Simulation summary

| Crystal | Case | Functional | Remark | Result |
|---|---|---|---|---|
| atomic H on Si-precovered Rh(211) (20.6 Si/nm²) | 1.07 nm² surface supercell | r2SCAN+rVV10//rev-vdW-DF2 | the same calculation in rev-vdW-DF2 missed its lab check on clean surfaces; the surface itself rearranges; the layer rearranges into a lower form than its reference; the slab's lower magnetic state isn't used | ΔEf (vs. H2(g)) -0.40 eV; change in adsorption energy relative to the clean surface (positive = weaker binding) 0.27 eV |
| ScCp adsorbed on Al/Sc-terminated Al3Sc(111) precovered with 13.8 Al per nm² | 1.16 nm² surface supercell | RPBE//rev-vdW-DF2 | the same calculation in rev-vdW-DF2 missed its lab check on clean surfaces | E_f [reference phases: Sc(s), CH4(g), H2(g)] 4.88 eV; change in adsorption energy relative to the clean surface (positive = weaker binding) 0.20 eV |
| Al(dmap) adsorbed on Al-terminated θ-CuAl2(001) precovered with 2.7 dmap per nm² | 1.83 nm² cell, dmap: 1-dimethylamino-2-propoxide | rev-vdW-DF2 | this method missed its lab check on clean surfaces; the surface itself rearranges; the search may have missed a lower arrangement of the layer | ΔEf (vs. Al(s), CH4(g), H2O(g), NH3(g), H2(g)) 4.39 eV |
| SiOH adsorbed on the Si-terminated Mo3Si(110) surface | - | r2SCAN+rVV10//rev-vdW-DF2 | the same calculation in rev-vdW-DF2 missed its lab check | energy of formation from H2O(g), SiH4(g) and H2(g) -1.41 eV |